DFT results

With RPBE, we obtain for Mo (bcc) sigma-5 (210)[001] symmetric tilt boundary containing Sb (0.89 nm² per solute atom) (remark: the same calculation in r2SCAN missed its lab check) a solute binding energy at the most stable site relative to a substitutional site in bulk Mo, negative if bound of -0.75 eV. Calculations on arsenic at the coincidence-lattice interface between the (001) faces of Mo and TiN (Mo replaced by a solute atom 3.1 Å from the interface, coverage one solute per 0.79 nm², 8 and 9 surface cells matched, relative rotation 45°, TiN strained -0.7% and -0.7%) with r²SCAN (remark: not checked against measurements; an idealized interface, with no sites tried inside the TiN) yield a solute binding energy relative to a substitutional site in bulk Mo, negative if bound of -0.56 eV.